Simulation summary

Zn6Cd2SeTe7 (Pmm2) was studied in r2SCAN (remark: doubtful), where its optical extinction coefficient at a wavelength of 589 nm equals 0.137 and its optical extinction coefficient at a wavelength of 193 nm equals 2.303.